At the PBE0-D3(BJ)//ωB97X-D3(BJ) level, gaseous Si(nPr)Cl2 (name: dichloro(propyl)silicon) (remark: not checked against measurements) shows an IE_v of 8.22 eV, an adiabatic IE of 7.04 eV, an EA_v of 1.18 eV and an anion VDE of 2.78 eV.
According to r2SCAN+rVV10, the reaction N-H* + N-Hf(NMe2)3* → (N)2Hf(NMe2)2* + HNMe2 (later ligand exchange; following N-H* + Hf(NMe2)4 → N-Hf(NMe2)3* + HNMe2; the grafted Hf is bonded to one NH and one NH2 of the surface) on β-Si3N4(0001) surface with 6.0 NH2/nm² and 6.0 NH/nm² (surface supercell of 1.50 nm²) has a qB(reacting H, TS) of 0.48 e and a qB(reacting Hf, TS) of 2.50 e.
According to ωB97X-D3(BJ), the ligand redistribution SiCl(CH3)3(g) + AlH3(g) → SiHCl(CH3)2(g) + AlH2(CH3)(g) has a reaction entropy change ΔS at 298 K and a pressure of 1 bar of 36.3 J/(mol K) and a vibrational zero-point term in ΔrH of 2.6 kJ/mol.
According to transition-state theory on r2SCAN+rVV10, the reaction Ru(CO)3(dmbd·H)* + H2 → RuH(CO)3* + dmbd·H2 on amorphous Ta2O5 with 4.7 OH per nm², carrying the product of O-H* + Ru(dmbd)(CO)3 → O-Ru(CO)3(dmbd·H)* (supercell area 1.27 nm², p_gas = 10 Pa) (remark: not checked against measurements; one patch of a glass that a learned potential made; the precursor's own reaction is doubtful; the slab has a lower form) has an Arrhenius activation energy for desorption of the gaseous product at 250 °C of 0.89 eV, a log10(A_des / s⁻¹) for the gaseous product at 250 °C of 18.1 and a base-10 logarithm of the product desorption rate constant in s⁻¹ at 250 °C of 9.5.
At the r2SCAN level, the P interstitial in titanium disilicide (TiSi2) (Fddd) (another low site, P takes a site of Si and pushes that atom out, P next to 5 Si and 5 Ti, host Si displaced off the lattice sites, 0.21 Å from the nearest ideal Si site) shows a Bader charge on P of -1.30 e and a V_Bader(P) of 17.5 Å³.
According to r2SCAN, F on O's site in amorphous InGaZnO4 of low density (4.75 g/cm³) (at an O site originally bonded to Ga at 1.83 Å, In at 2.10 Å, In at 2.21 Å) (remark: a learned potential made the glass; not checked against measurements; one site in one model; includes a lasting rearrangement of the glass) has a (+/−) CTL below the CBM of -0.44 eV.
At the B3LYP-D4/C-PCM level, the intermediate in the aqueous cleavage of the Si-C bond of SiF-CH2 at a corner of the cage Si4(CH2)6, whose other corners bear H (a cluster model of SiC) by F⁻ (3 further explicit waters, etchant at 1 mol/L, associative path; at this point: adduct) shows a distance between the central Si and the leaving C of 1.893 angstrom.
At the a collision-limit estimate on PBE0-D3(BJ) level, the gas-phase reaction TiCp(OiPr)3 → TiCp(OiPr)2 + OiPr (remark: not checked against measurements) shows a log₁₀ of the upper-bound high-pressure-limit rate coefficient in s⁻¹ at 200 °C of -17.6, a log₁₀ of the upper-bound high-pressure-limit rate coefficient in s⁻¹ at 300 °C of -11.0 and a log₁₀ of the upper-bound high-pressure-limit rate coefficient in s⁻¹ at 400 °C of -6.4.
At the r2SCAN-D4//ωB97X-D3(BJ) level, the gas-phase ionizing electron–TaCl4(OSiH3) collision yielding TaCl4 + SiH3O⁺ + 2e (fragment ion rearranged) (remark: not checked against measurements) shows a thermodynamic energy threshold E_thr at 0 K of 11.06 eV.
According to r2SCAN-D4//ωB97X-D3(BJ), the gas-phase dissociative ionization e⁻ + Al(EtCp) → Al⁺ + EtCp + 2 e⁻ (remark: not checked against measurements) has a thermodynamic energy threshold E_thr at 0 K of 9.96 eV.
At the HSE06 on r2SCAN geometries level, an In atom (bonded to 5 O at 2.02 to 2.25 Å) in amorphous indium gallium oxide with an atomic In:Ga ratio of 3:1 (quenched sample no. 3, free of defects) (remark: such values missed their lab check, which had only other elements; a learned potential made the glass; the sign means little, as η is near 1) shows a ¹¹⁵In quadrupole coupling C_Q (eQV_zz/h) of -274 MHz.
According to rev-vdW-DF2//r2SCAN+rVV10, the etch reaction YF3(s) + H2(g) → YHF2(g) + HF(g) of bulk YF3 (Pnma) (remark: only r2SCAN+rVV10 has a lab check's verdict) has a net reaction energy per atom removed of 6.48 eV.
At the r2SCAN ΔSCF on r2SCAN+rVV10 geometries level, a surface F atom (bonded to 2 Al; 0.1 Å above the adsorbate-free surface's top heavy atom) beside intact adsorbed BCl3 on amorphous Al2O3 bearing 7.2 fluorine atoms per square nanometer (coverage = 0.90/nm2) (remark: its lab check passed, but had no case like this; one small patch, and a learned potential made the glass; the surface is metastable, as it has a lower form; partly dissociated, with a bond stretched by over 18%; at best metastable, as a reacted form is lower; a bond of the surface opens) shows a F 1s binding energy (referenced to the vacuum level of the adsorbate-free surface, calibrated to one measured line) of 692.63 eV.
At the r2SCAN level, the 12 O atoms (those within 4 Å of the defect) at an O vacancy holding one H (charge +1; as H on metal; the missing O was bonded to 1 In and 3 Zn; nearest metals Zn at 1.8 Å, In at 2.1 Å, Zn at 2.4 Å, Zn at 2.4 Å and In at 3.6 Å) in In-Ga-Zn oxide (amorphous, 5:1:6 metal atomic ratio) (remark: not checked against measurements; a learned potential made the glass; without the cell's charged background, about 0.2 eV higher per unit of positive charge) shows a mean O 1s binding energy shift in the initial-state approximation, relative to the same atoms without the defect of 0.16 eV.
At the scalar-relativistic r2SCAN level, a two-atom system of uncharged H and In in free space (lowest state identified, negative values mean the indium end is negative) shows a μ(R = 0.6 Å) of -0.19 D, a μ(R = 0.7 Å) of -0.33 D, a μ(R = 0.8 Å) of -0.42 D, a μ(R = 0.9 Å) of -2.15 D, a μ(R = 1 Å) of -2.20 D and a μ(R = 1.1 Å) of -2.09 D.
At the r2SCAN+rVV10 level, P42/nmc tetragonal Hf0.5Zr0.5O2, Er on 18.8% of cation sites, compensating O vacancies on 4.69% of O sites (zero external stress, random alloy modelled by one Hf13Zr13Er6O61 SQS) (remark: the tetragonal cell is distorted, and is tetragonal only on average; nearer to cubic than to tetragonal) shows an Er effective coordination number of 7.3, a mean bond length of erbium atoms of 2.314 angstrom, a Hf effective coordination number of 6.8, a mean bond length of hafnium atoms of 2.137 angstrom, a Zr effective coordination number of 6.8 and a mean bond length of zirconium atoms of 2.156 angstrom.